Compound & Space group & Functional & Result \\
\hline
CuGe3Ti4 & I4/mcm & DFT (r2SCAN) & occupation n_4p per Ge atom 3.3; Ge 4p-band center vs. E_F (occupied states) -3.45 eV \\
Ca4Ta2O9 & P21/c & DFT (r2SCAN) & occupation n_5d per Ta atom 2.4; barycentre of the filled part of the Ta 5d band referenced to the valence band edge E_v -3.11 eV; occupation n_2p per O atom 5.1; barycentre of the filled part of the O 2p band referenced to the valence band edge E_v -1.62 eV \\
Sc6SiSn2 & P-62m & DFT (r2SCAN) & occupation n_3d per Sc atom 1.9; Sc 3d-band center vs. E_F (occupied states) -1.57 eV; occupation n_5s per Sn atom 1.4; Sn 5s-band center vs. E_F (occupied states) -7.77 eV; occupation n_5p per Sn atom 3.5; Sn 5p-band center vs. E_F (occupied states) -2.39 eV \\
AgPdZn2 & P4/mmm & DFT (r2SCAN) & occupation n_4d per Pd atom 9.6; Pd 4d-band center vs. E_F (occupied states) -3.31 eV; occupation n_4d per Ag atom 9.9; Ag 4d-band center vs. E_F (occupied states) -5.39 eV; occupation n_3d per Zn atom 10; Zn 3d-band center vs. E_F (occupied states) -7.64 eV \\
Fe2InPt9 & P4/mmm & DFT (r2SCAN) & occupation n_5p per In atom 2.1; In 5p-band center vs. E_F (occupied states) -4.73 eV \\
indium monobismuthide & P6_3/m & r2SCAN+rVV10 & occupation n_5s per In atom 1.3; In 5s-band center vs. E_F (occupied states) -4.77 eV; occupation n_5p per In atom 1.7; occupation n_6s per Bi atom 1.8; Bi 6s-band center vs. E_F (occupied states) -10.75 eV; occupation n_6p per Bi atom 3.1 \\
GaPtRuTi & I-4m2 & DFT (r2SCAN) & occupation n_3d per Ti atom 2.8; Ti 3d-band center vs. E_F (occupied states) -2.76 eV; occupation n_4d per Ru atom 7.5; Ru 4d-band center vs. E_F (occupied states) -2.41 eV; occupation n_5d per Pt atom 8.9; Pt 5d-band center vs. E_F (occupied states) -4.41 eV \\
BiC2CuSc4 & P-6m2 & DFT (r2SCAN) & occupation n_3d per Sc atom 1.8; occupation n_3d per Cu atom 9.7; Cu 3d-band center vs. E_F (occupied states) -3.13 eV; occupation n_2p per C atom 3.5; C 2p-band center vs. E_F (occupied states) -2.23 eV; occupation n_6s per Bi atom 1.8 \\
Ca2O4Pt & Imma & DFT (r2SCAN) & occupation n_5d per Pt atom 7.7; barycentre of the filled part of the Pt 5d band referenced to the valence band edge E_v -3.83 eV; occupation n_2p per O atom 5.1; barycentre of the filled part of the O 2p band referenced to the valence band edge E_v -3.15 eV \\
AcO6PuRb2 & Fm-3m & r2SCAN+U & occupation n_6d per Pu atom 1.7; barycentre of the filled part of the Pu 6d band referenced to the valence band edge E_v -2.86 eV; occupation n_5f per Pu atom 4.7; barycentre of the filled part of the Pu 5f band referenced to the valence band edge E_v -1.76 eV; occupation n_2p per O atom 4.6; barycentre of the filled part of the O 2p band referenced to the valence band edge E_v -1.70 eV \\
Sr4Pb3SnTe8 & R-3m & r2SCAN+rVV10 & occupation n_5s per Te atom 1.8; barycentre of the filled part of the Te 5s band referenced to the valence band edge E_v -10.43 eV; occupation n_5p per Te atom 4.9; barycentre of the filled part of the Te 5p band referenced to the valence band edge E_v -1.76 eV \\
Mg2Pd4ScY & R-3m & DFT (r2SCAN) & occupation n_4d per Y atom 2.1; Y 4d-band center vs. E_F (occupied states) -2.68 eV; occupation n_3d per Sc atom 1.8; Sc 3d-band center vs. E_F (occupied states) -2.55 eV; occupation n_4d per Pd atom 9.4; Pd 4d-band center vs. E_F (occupied states) -3.36 eV \\